Computed values

Within r2SCAN meta-GGA, a sheet of ZrTe2 is found to have a lowest optical phonon at the zone centre (negative if imaginary) of 100.9 cm⁻¹.

Within DFT-LDA, VZrSi2 [Pmn21] (remark: doubtful: differences from other cells or methods may come from unequal k-meshes, smearings or other settings; without LO-TO splitting) is found to have a highest zone-center phonon of 454 cm-1.

Within DFT-LDA, Nb2O5 [Pbam] (remark: doubtful: it includes the strain energy of another functional's geometry) is found to have an energy relative to the I4/mmm structure of -60.17 meV/atom.

PtRu [P4/mmm] (-0.8% biaxial strain in the (001) plane) was studied in GGA-PBEsol, where its density of states within about 0.2 eV of the Fermi level equals 1.321 states/eV per atom, its mean Fermi velocity equals 4.905 10⁵ m/s, its energy relative to the unstrained cell equals 2.763 meV/atom and its mean in-plane stress, positive in tension equals -3.892 GPa.

Within GGA-PBEsol, Mg3Cd3S5Se [P3m1] is found to have a bulk modulus of 58 GPa.

Within GGA-PBE, beta-SnS [Cmcm] (-1.5% biaxial strain in the (100) plane, other dimensions held) (remark: doubtful: the gap is so narrow that the bands may be crossed or inverted) is found to have a computed smallest direct gap of 1.051 eV. When unstrained SnS (α, orthorhombic) is measured, the smallest direct gap is 1.3 eV.

Within PBE+D3(BJ), ordered SnS0.5SeTe0.5 [P3m1] is found to have a volume of 25.8 Å³/atom.

Co3Hf3Ge2Si [P-6] was studied in GGA-PBEsol, where its volume equals 14.4 Å³/atom.

ilmenite-type MgSnO3 [R-3] (-1.5% biaxial strain in the (0001) plane, other dimensions held) was studied in rigid-ion Morse (force field), where its energy relative to the unstrained cell equals 6.716 meV/atom and its mean in-plane stress, positive in tension equals -6.513 GPa.

RuCo3Si8 [Cmmm] (at 4 GPa) was studied in GGA-PBE, where its volume equals 13.1 Å³/atom.

AuFe3 [Pm-3m] was studied in MACE-MPA-0 (machine-learned potential), where its shear modulus (Hill average) equals 60.37 GPa, its Young's modulus (Hill average) equals 161.3 GPa, its elastic constant C11 equals 207.2 GPa, its elastic constant C12 equals 141.8 GPa, its elastic constant C44 equals 90.89 GPa and its Poisson's ratio (Hill average) equals 0.336.

A sheet of Sb2SSeI2 (-1.5% biaxial strain in its plane) was studied in HSE06@PBE, where its computed band gap equals 2.36 eV.

berlinite AlPO4 [P3121] (+2.4% shear strain between [1-100] and [11-20]) was studied in GGA-PBE (remark: doubtful), where its hole mass (harmonic mean over directions) equals 3.958 m_e.

ordered Mg0.5Cd0.5S0.5Se0.5 [P3m1] was studied in HSE06@PBE, where its computed smallest direct gap equals 2.188 eV.

SnPtY [F-43m] was studied in PET-OMat-S (machine-learned potential), where its lowest optical phonon at the zone centre (negative if imaginary) equals 87.12 cm⁻¹.

Within PBE+U, Bi3Y2Eu3 [P63/mcm] is found to have a formation energy of -0.77 eV/atom.

Within PET-MAD-S 1.6 (machine-learned potential), ordered MgS0.75Te0.25 [Cm] (remark: without LO-TO splitting) is found to have a highest zone-center phonon of 345 cm-1.

Within PET-OMAD-S (machine-learned potential), Y3LaN4 [Cmmm] (+2% biaxial strain in the (001) plane) is found to have a volume of 15.7 Å³/atom.

Within GGA-PBEsol, CoIr [R-3m] is found to have a volume of 12.4 Å³/atom.

TlBi2 [P6/mmm] was studied in PET-OMAD-S (machine-learned potential), where its volume equals 30.4 Å³/atom.

Within GGA-PBE, In3PAsSb [Cm] is found to have a volume of 30.6 Å³/atom.

WSi3C4 [P3m1] was studied in r2SCAN meta-GGA, where its density of states within about 0.2 eV of the Fermi level equals 0.257 states/eV per atom.

Within GGA-PBE, ordered SrHf0.5Ti0.5O3 [Amm2] (+1.2% shear strain between [001] and [100]) (remark: doubtful) is found to have a hole mass (harmonic mean over directions) of 1.361 m_e.

Rb3TaNb2O9 [Cm] was studied in GGA-PBEsol, where its formation energy equals -2.61 eV/atom.